Simulation summary

crystal; space group; system; method; result
CaMgFeH₆; No. 216; Al_{Fe}, substitution level 1/4; mBJ; "computed maximum gap around the Fermi energy 1.963 eV; computed occupied-unoccupied gap 0.000 eV"
RuPt; Pmn21; (100) surface, 8.2 Å film; r2SCAN meta-GGA; "mean NN distance 2.578 angstrom; slab thickness between the outermost nuclei 6.757 angstrom; closest atom–atom distance 2.451 angstrom"
MoAlB MAB phase(001); -; 7.7 Å thick; vdW-DF; density of electronic states g(E) within roughly 0.2 eV on either side of the Fermi level 0.503 states/eV per atom
NbWO4; -; (100) film, about 11 Å thick ({110} on the underlying tetragonal axes), with S for the outermost O; r2SCAN meta-GGA; work function 5.04 eV